Computed values

MnCu (#129) by r2SCAN → magnetization M 0.00 μB/atom
LaSc3Si3 (#71) by r2SCAN (remark: the magnetic order is undecided) → magnetization M 0.00 μB/atom
BiB2Se6 (#14) by r2SCAN+rVV10 → magnetization M 0.00 μB/atom
ZnIn2SiN4 (#4) by r2SCAN → magnetization M 0.00 μB/atom